DFT results

Within RPBE on rescaled PBEsol geometries, atomic hydrogen adsorbed on the (0001) surface of hexagonal Ru (elemental ruthenium) [P63/mmc] (unreconstructed, with the B step (close-packed, with a triangular microfacet), on the vicinal (01-19) surface with terraces 10.5 Å wide on average, between A and B steps in turn, one H per 8.1 Å of step) (remark: not checked against measurements; the binding is too near zero to tell its sign) is found to have a terrace-to-step segregation energy (lowest-energy site on each, positive for enrichment at steps) of 0.04 eV, a shift in step-edge energy per unit length for terrace-to-step transfer of hydrogen of -5 meV/Å, a log₁₀(θ_step/θ_terrace) for the most favorable step and terrace sites in the dilute Boltzmann limit at 25 °C of 0.6, a log₁₀(θ_step/θ_terrace) for the most favorable step and terrace sites in the dilute Boltzmann limit at 200 °C of 0.4 and a log₁₀(θ_step/θ_terrace) for the most favorable step and terrace sites in the dilute Boltzmann limit at 400 °C of 0.3.